BaMnAsCl (Cm, monoclinic) | rev-vdW-DF2 (remark: doubtful) | hole effective mass (harmonic mean over directions) 1.073 m_e
BaCaHf₂O₆ (Pm, monoclinic), under uniaxial strain of +2.25% in the [010] direction, other dimensions fixed | PBEsol (remark: doubtful) | hole effective mass (harmonic mean over directions) 1.753 m_e
PX-phase lead titanate, under biaxial strain of +1% in the (110) plane | PBEsol | hole effective mass (harmonic mean over directions) 1.113 m_e | strain energy per atom 1.341 meV per atom | mean in-plane stress σ_∥ (positive = tensile) 1.728 GPa
K₂TaNbO₆ (R3m, rhombohedral), under biaxial strain of +1.5% in the (0001) plane | r2SCAN (remark: doubtful) | hole effective mass (harmonic mean over directions) 1.648 m_e
GeSi₆C₇ (R3m, rhombohedral), lattice fixed to that of SnSi₆C₇ | PBE | hole effective mass (harmonic mean over directions) 0.588 m_e
CdTeMoO₆, 2D sheet, under an in-plane biaxial strain of +0.5% | LDA (remark: doubtful) | hole effective mass (harmonic mean over directions) 2.475 m_e
SnGeO₂ (Cmc2₁, orthorhombic) | LDA | hole effective mass (harmonic mean over directions) 0.987 m_e
AlB₃N₃P (Pmm2, orthorhombic), P = 3 GPa | GFN1-xTB (tight binding) (remark: doubtful) | hole effective mass (harmonic mean over directions) 0.500 m_e
InAlO₃ (R3̄c, rhombohedral) | PBEsol | hole effective mass (harmonic mean over directions) 1.655 m_e | Hill-averaged shear modulus G_H 73.78 GPa | VRH-averaged elastic modulus E 196.6 GPa | elastic tensor component C11 324.8 GPa | elastic tensor component C12 231.3 GPa
w-boron nitride (P6₃mc, hexagonal), under biaxial strain of -0.8% in the (112̄0) plane | PBE | hole effective mass (harmonic mean over directions) 0.696 m_e | strain energy per atom 2.451 meV per atom | mean in-plane stress σ_∥ (positive = tensile) -8.343 GPa
GeSi₇C₈ (P3m1, trigonal) | PBE | hole effective mass (harmonic mean over directions) 0.619 m_e
Hf₃Zr₂S₁₀, 2D sheet, +1.5% uniaxial strain along the shortest lattice vector | PBEsol | hole effective mass (harmonic mean over directions) 0.241 m_e | strain energy per atom 1.934 meV per atom | uniaxial membrane stress (negative in compression) 1.143 N/m
KCaHfNbO6 (F-43m) | LDA (remark: doubtful) | hole effective mass (harmonic mean over directions) 1.345 m_e
SnSi₉ (I4̄, tetragonal) | PBEsol | hole effective mass (harmonic mean over directions) 0.208 m_e
SrPbZr₂O₆ (Pmm2, orthorhombic) | mBJ (remark: doubtful) | hole effective mass (harmonic mean over directions) 2.671 m_e
cubic KPbCl₃ | PBE | hole effective mass (harmonic mean over directions) 0.209 m_e | Hill-averaged shear modulus G_H 8.15 GPa | VRH-averaged elastic modulus E 21.79 GPa | elastic tensor component C11 51.59 GPa | elastic tensor component C12 7.46 GPa
GeHf₅N₈ (Pm, monoclinic) | PBEsol (remark: doubtful) | hole effective mass (harmonic mean over directions) 1.757 m_e
InGaP₂ (Pmn2₁, orthorhombic), +2% [100] uniaxial strain | PBEsol | hole effective mass (harmonic mean over directions) 0.162 m_e | strain energy per atom 2.833 meV per atom | uniaxial tensile stress (negative in compression) 2.043 GPa
Mo4STe7 (Cm) | vdW-DF-cx | hole effective mass (harmonic mean over directions) 2.759 m_e
CdHg₂Zn₂S₅ (Imm2, orthorhombic) | PBE+D3(BJ) | hole effective mass (harmonic mean over directions) 0.233 m_e
Hg₂BrI (I4mm, tetragonal), (110) in-plane biaxial strain of +3%, no out-of-plane cell relaxation | r2SCAN | hole effective mass (harmonic mean over directions) 1.225 m_e | strain energy per atom 11.02 meV per atom | mean in-plane stress σ_∥ (positive = tensile) 1.525 GPa
marcasite iron disulfide (Pnnm, orthorhombic) | r2SCAN | hole effective mass (harmonic mean over directions) 0.826 m_e
K3Na2Br5 (I4/mmm) | r2SCAN | hole effective mass (harmonic mean over directions) 1.470 m_e
WMo₂S₄Se₂ (P3m1, trigonal), +0.75% [11̄00] uniaxial strain | rev-vdW-DF2 | hole effective mass (harmonic mean over directions) 0.921 m_e | strain energy per atom 0.605 meV per atom | uniaxial tensile stress (negative in compression) 1.465 GPa
NaInGeS₄ (P6₃, hexagonal), P = 8 GPa | PBE (remark: doubtful) | hole effective mass (harmonic mean over directions) 1.199 m_e
Cs2Pt3S2Se2 (Fmm2) | PBEsol | hole effective mass (harmonic mean over directions) 1.002 m_e
CdI2, sheet | LDA | hole effective mass (harmonic mean over directions) 0.604 m_e
cesium sodium yttrium chloride (Cs₂NaYCl₆) (Fm3̄m, cubic), P = 1.5 GPa | r2SCAN (remark: doubtful) | hole effective mass (harmonic mean over directions) 1.670 m_e
Hf2ZrTiO8 (P-42m) | PW91 (remark: doubtful) | hole effective mass (harmonic mean over directions) 2.304 m_e
SrAl₂ZrO₆ (P4/mmm, tetragonal) | SCAN | hole effective mass (harmonic mean over directions) 0.810 m_e | Hill-averaged shear modulus G_H 152.7 GPa | VRH-averaged elastic modulus E 372.0 GPa | elastic tensor component C11 401.1 GPa | elastic tensor component C12 146.3 GPa
SnSi₇C₈ (P3m1, trigonal) | PBE | hole effective mass (harmonic mean over directions) 0.617 m_e
GeZnO₂ (Pmn2₁, orthorhombic) | PBE | hole effective mass (harmonic mean over directions) 1.298 m_e